DFT results

We ran RPBE//rev-vdW-DF2 on Cl elimination from adsorbed IrCl3 to adsorbed IrCl2 on Si-terminated IrSi(011) (lattice axes b < a < c) carrying 19.1 Ir/nm² (in-plane cell area 1.57 nm²) (remark: the surface itself rearranges; an adsorbed state may be short-lived; it may split as it lands) and found that its activation energy from the adsorbed reactant is 0.19 eV.
We ran r2SCAN+rVV10//rev-vdW-DF2 on splitting of chemisorbed CH3CHCH into adsorbed CH3CCH and a hydrogen adatom on Al-terminated NiAl(100) (remark: the same calculation in rev-vdW-DF2 missed its lab check) and found that its activation energy from the adsorbed reactant is 0.37 eV.
When the splitting of surface-bound SiF2N(CH3)2 into surface-bound SiFN(CH3)2 and one fluorine adatom on the molybdenum/silicon-terminated (110) face of tetragonal MoSi2 is calculated with RPBE//rev-vdW-DF2, the activation energy from the adsorbed reactant is 0.94 eV.
We ran optB88-vdW//rev-vdW-DF2 on the reaction SiH3CH3* → CH3* + SiH3* on Ni/Si-terminated NiSi(111) precovered with 1.9 dmap per nm² (1.54 nm² cell, dmap: 1-dimethylamino-2-propoxide) (remark: the same calculation in rev-vdW-DF2 missed its lab check on clean surfaces' barriers; an adsorbed state may be short-lived; the layer has a lower arrangement that the search missed; a lower path, on which other bonds change too, may exist) and found that its activation energy from the adsorbed reactant is 1.93 eV.
When the reaction Ru(C6H6)(tmm)* → Ru(cyclo[CCHCHCHCHCH])(tmm)* + H* on Ru(0001) precovered with 3.1 tmm per nm² (1.59 nm² cell, tmm: trimethylenemethane) is calculated with optB88-vdW//rev-vdW-DF2 (remark: the same calculation in rev-vdW-DF2 missed its lab check on clean surfaces' barriers; the barrier may be too high, as the path starts above the reactants' lowest state), the activation energy from the adsorbed reactant is 2.02 eV and the E_TS relative to the gas-phase reactant is 1.30 eV.
We ran RPBE//rev-vdW-DF2 on the surface reaction H2O2(ads) → 2 OH(ads) on Rh(111) with CH2CHCH2 preadsorbed at a coverage of 3.0 nm⁻² (in-plane cell area 1.01 nm²) (remark: the reactant is unbound in this method, so this means little) and found that its activation energy from the adsorbed reactant is 0.09 eV.
We ran r2SCAN+rVV10//rev-vdW-DF2 on the reaction Ti(CH3CH(CH2)O)(CH3CH(CH3)O)* → Ti(CH3CH(CH3)O)* + CH3CH(CH2)O* on Si/Ti-terminated Ti5Si3(0001) (remark: the same calculation in rev-vdW-DF2 missed its lab check; run without spin, with rev-vdW-DF2's change with spin added; the program warned about an electronic state) and found that its activation energy from the adsorbed reactant is 1.76 eV.
We ran optB88-vdW//rev-vdW-DF2 on the reaction Ir(cyclo[CCH2CH2CHCHCH2CH2CH])(MeCp)* → Ir(MeCp)* + cyclo[CCH2CH2CHCHCH2CH2CH]* on Ir(111) precovered with 5.0 O per nm² (1.61 nm² cell) (remark: the same calculation in rev-vdW-DF2 missed its lab check on clean surfaces' barriers; an adsorbate's ring lies on the surface, and has nearly left its metal; only an estimate, as no saddle converged) and found that its activation energy from the adsorbed reactant is 2.04 eV.
We ran RPBE//rev-vdW-DF2 on the reaction Al(N(CH3)2)(iPr-amd)* → Al(iPr-amd)* + N(CH3)2* on Al/Cu-terminated η2-CuAl(001) (axes b < c < a) (iPr-amd: N,N'-diisopropylacetamidinate) and found that its activation energy from the adsorbed reactant is 0.85 eV.
We ran RPBE//rev-vdW-DF2 on the reaction Hf(NH2)Br3* → Hf(HBr)(NH)Br2* on Hf/N-terminated HfN(100) (remark: the top lies below the separated reactants or products) and found that its activation energy from the adsorbed reactant is 2.77 eV.
We ran r2SCAN+rVV10//rev-vdW-DF2 on bond cleavage in CoCl2* yielding CoCl* and Cl* on the Co/Si-terminated (100) facet of CoSi decorated with Si adatoms at 13.7 nm⁻² (in-plane cell area 1.17 nm²) (remark: the same calculation in rev-vdW-DF2 missed its lab check on clean surfaces' barriers; it may split as it lands; the saddle has no imaginary mode on a rigid slab; the slab's lower magnetic state isn't used) and found that its activation energy from the adsorbed reactant is 0.20 eV.
When the surface reaction CNH* → CN* + H* over θ-CuAl2(101) (Al/Cu termination) is calculated with rev-vdW-DF2 (remark: this method missed its lab check; a much lower path may exist), the activation energy from the adsorbed reactant is 1.22 eV.
When the reaction SiH(CH3)3* → SiH(CH3)2* + CH3* on Mo(110) precovered with 7.1 CH3 per nm² (1.12 nm² cell) is calculated with r2SCAN+rVV10//rev-vdW-DF2 (remark: the same calculation in rev-vdW-DF2 missed its lab check on clean surfaces' barriers; the layer rearranges into a higher form than its reference, and a lower one may exist; only an estimate, as no saddle converged), the activation energy from the adsorbed reactant is 2.08 eV, the E_TS relative to the gas-phase reactant is 1.69 eV and the transition-state energy relative to that on the clean surface, both referenced to the gas phase is 1.62 eV.
When AlH(N(CH3)3)(ads) → AlH(ads) + N(CH3)3(ads) on RuAl(110) (Al/Ru-terminated) is calculated with r2SCAN+rVV10//rev-vdW-DF2 (remark: the same calculation in rev-vdW-DF2 missed its lab check; the slab's lower magnetic state isn't used), the activation energy from the adsorbed reactant is 1.25 eV.
When CHNH2(ads) → CNH2(ads) + H(ads) on CoSi2(110) with mixed Co/Si termination is calculated with rev-vdW-DF2 (remark: this method missed its lab check), the activation energy from the adsorbed reactant is 0.96 eV.
We ran RPBE//rev-vdW-DF2 on the reaction C6H6* → CHCHCHCHCHCH* on Pt(111) and found that its activation energy from the adsorbed reactant is 1.88 eV and its E_TS relative to the gas-phase reactant is 1.65 eV.